DFT results

compound & theory & remark & closest Hf-Hf approach [Å] & minimum Hf-N distance [Å] & closest N-N approach [Å] \\
\hline
the Σ17 (223)[1-10] symmetric tilt grain boundary in rock-salt HfN & r²SCAN & a lower structure may exist & 2.95 & 2.05 & 2.65 \\